First-principles data

beta-LiAl [Fd-3m], neutral Li interstitial, 32-atom cell
functional: LDA
density of states within about 0.4 eV of the Fermi level: 0.220 states/eV per atom